First-principles data

otherwise H-passivated (110) surface of Si, band of the bend of H bonded to two Si (one mode per cell) at the reacting site after the step SiH3* → SiH* + H2(g) (at two bonded surface atoms (Si-SiH3 and Si-H)), cell covering 1.3 square nanometres; GGA-PBEsol (remark: not checked against measurements; the product may have lower forms); IR intensity per cell with the field normal to the surface 1.6 km/mol
cubic Y2O3 in Ia-3, Hf on Y's site next to a vacancy of Y, charge -1, spin 1/2, on the Y site with 6 O at a mean 2.28 Å and the Y site with 6 O at a mean 2.28 Å, about C1 symmetry, nucleus: Y with 6 O at 2.23 to 2.32 Å, 2.3 Å from the atom with the most spin; PBEsol on HSE06 geometries (remark: this charge is never the stable one; the isotropic part lacks core polarization); A<sub>iso</sub>(⁸⁹Y) 5.42 MHz; anisotropic ⁸⁹Y hyperfine parameter b (A∥ = a + 2b) -0.43 MHz